Computed values

Pt2Ni2GeSi3 (space group Pm), -1.6% biaxial strain in the (001) plane by PET-OMat-S (machine-learned potential) -> strain energy 5.827 meV/atom, average in-plane normal stress (+ tensile, − compressive) -4.161 GPa
TiHfSr2O6 (space group Fm-3m), (001)-plane biaxial strain: -2% by PET-OMAD-S (machine-learned potential) -> strain energy 12.85 meV/atom, average in-plane normal stress (+ tensile, − compressive) -8.478 GPa
LuRbSe2 (space group R-3m), uniaxial strain ∥ [0001]: +3% by DFT (PBE) -> strain energy 4.862 meV/atom, σ_uniaxial (tensile > 0) 1.757 GPa
S (space group Pm-3m), +0.5% uniaxial strain along [111] by PET-OMat-S (machine-learned potential) -> strain energy 0.070 meV/atom, σ_uniaxial (tensile > 0) 0.261 GPa
MoTiN (space group I41md), uniaxial strain ∥ [100]: -1.2% by PET-MAD-S 1.6 (machine-learned potential) -> strain energy 2.151 meV/atom, σ_uniaxial (tensile > 0) -4.670 GPa
h-BN, uniaxial strain ∥ [11-20]: +2.4% by rev-vdW-DF2 -> strain energy 12.80 meV/atom, σ_uniaxial (tensile > 0) 18.87 GPa
GaInAsSb (space group Cm), (010)-plane biaxial strain: +3% by DFT (PBE) -> strain energy 15.42 meV/atom, average in-plane normal stress (+ tensile, − compressive) 2.700 GPa
Cd2Ca2SbAsI2 (space group Fmm2), [001]–[100] shear strain: +1.2% by DFT (PBE) -> strain energy 0.053 meV/atom, τ 0.052 GPa
Bi3SbTe6 (space group R3m), (001)-plane biaxial strain: +1%, cell clamped out of plane by GFN1-xTB (tight binding) -> strain energy 1.821 meV/atom, average in-plane normal stress (+ tensile, − compressive) 0.949 GPa
NiCo2Si6 (space group P-3m1), [1-100]–[11-20] shear strain: +5.4% by GFN1-xTB (tight binding) -> strain energy 5.414 meV/atom, τ 2.258 GPa
Ta2NbAsO10 (space group Amm2), +3% biaxial strain in the (001) plane by DFT (PBE) -> strain energy 15.21 meV/atom, average in-plane normal stress (+ tensile, − compressive) 4.866 GPa
Ga8P5As3 (space group Pm), (100)-plane biaxial strain: +1.5%, cell clamped out of plane by PET-OMat-S (machine-learned potential) -> strain energy 5.127 meV/atom, average in-plane normal stress (+ tensile, − compressive) 2.405 GPa
LaCrGe3 (space group P63/mmc), -1% biaxial strain in the (0001) plane by r²SCAN+rVV10 (remark: doubtful) -> strain energy 3.175 meV/atom, average in-plane normal stress (+ tensile, − compressive) -2.630 GPa
WSeTe, two-dimensional (2D) nanosheet, isotropic in-plane strain of +3% by DFT (PBEsol) -> strain energy 22.50 meV/atom, average in-plane stress (tensile positive) 3.475 N/m
MgS (space group P63mc), (0001)-plane biaxial strain: -1.5% by PET-MAD-S 1.6 (machine-learned potential) -> strain energy 3.443 meV/atom, average in-plane normal stress (+ tensile, − compressive) -1.641 GPa
SiGe (space group R-3m), +3% biaxial strain in the (10-10) plane, other dimensions held by DFT (LDA) -> strain energy 23.13 meV/atom, average in-plane normal stress (+ tensile, − compressive) 5.530 GPa
W2Ta (space group Fmmm), uniaxial strain ∥ [001]: -2.4% by EAM (force field) -> strain energy 9.690 meV/atom, σ_uniaxial (tensile > 0) -7.771 GPa
Ti2ZrBa3O9 (space group Amm2), under uniaxial strain of -3% in the [100] direction, other dimensions fixed by rigid-ion Morse (force field) (remark: doubtful) -> strain energy 11.94 meV/atom, σ_uniaxial (tensile > 0) -10.03 GPa
GaAl2In3Se4Te2, two-dimensional (2D) nanosheet, uniaxial strain of +3% parallel to the shortest primitive vector, no Poisson relaxation by PET-MAD-S 1.6 (machine-learned potential) -> strain energy 5.645 meV/atom, uniaxial stress (tension positive) 1.646 N/m
Mo3WN4 (space group P-3m1), uniaxial strain ∥ [1-100]: -1% by PET-MAD-S 1.6 (machine-learned potential) -> strain energy 1.134 meV/atom, σ_uniaxial (tensile > 0) -3.609 GPa
hexagonal diamond Sn, (11-20)-plane biaxial strain: -3% by GFN1-xTB (tight binding) -> strain energy 16.98 meV/atom, average in-plane normal stress (+ tensile, − compressive) -2.461 GPa
Bi2InScO6 (space group R3), [0001]–[11-20] shear strain: +4.5% by DFT (PBE) -> strain energy 3.385 meV/atom, τ 1.643 GPa
AlGaIn2O6 (space group P-6m2), under uniaxial strain of +1.6% in the [0001] direction, other dimensions fixed by MACE-MPA-0+D3(BJ) (machine-learned potential) -> strain energy 2.520 meV/atom, σ_uniaxial (tensile > 0) 4.341 GPa
InCuTe2 (space group C2/m), (100)-plane biaxial strain: -0.5% by MACE-MPA-0 (machine-learned potential) -> strain energy 0.206 meV/atom, average in-plane normal stress (+ tensile, − compressive) -0.251 GPa
2H-AlP, uniaxial strain ∥ [11-20]: +2% by DFT (PBEsol) -> strain energy 3.021 meV/atom, σ_uniaxial (tensile > 0) 2.352 GPa
MgZnO2 (space group P3m1), -3% biaxial strain in the (10-10) plane by CHGNet 0.3.0 (machine-learned potential) -> strain energy 15.84 meV/atom, average in-plane normal stress (+ tensile, − compressive) -8.957 GPa
WMoO6 (space group P4cc), -2.4% biaxial strain in the (001) plane by DFT (LDA) -> strain energy 12.72 meV/atom, average in-plane normal stress (+ tensile, − compressive) -7.209 GPa
Ga5In3Se8, two-dimensional (2D) nanosheet, isotropic in-plane strain of -1% by SevenNet-l3i5 (machine-learned potential) -> strain energy 1.608 meV/atom, average in-plane stress (tensile positive) -0.788 N/m
rock-salt ZnO (space group Fm-3m), under uniaxial strain of +2% in the [110] direction, other dimensions fixed by SevenNet-l3i5+D3(BJ) (machine-learned potential) -> strain energy 3.252 meV/atom, σ_uniaxial (tensile > 0) 5.129 GPa
Cs3Cl2Br (space group Immm), uniaxial strain ∥ [100]: -1.2% by DFT (PBE) -> strain energy 0.331 meV/atom, σ_uniaxial (tensile > 0) -0.143 GPa
Ni2AuPtSi2 (space group P3m1), (0001)-plane biaxial strain: -1% by PET-OMAD-S (machine-learned potential) -> strain energy 2.047 meV/atom, average in-plane normal stress (+ tensile, − compressive) -2.383 GPa
SnSi3O8 (space group Cmmm), uniaxial strain ∥ [001]: -2.4% by DFT (LDA) -> strain energy 8.717 meV/atom, σ_uniaxial (tensile > 0) -13.41 GPa